Calculated properties

r²SCAN predicts that Mg2InSbN4 (Pmn21) has a density of 5.09 g/cm³, an energy above competing phases of 7 meV/atom and a cohesive energy of 3.89 eV/atom.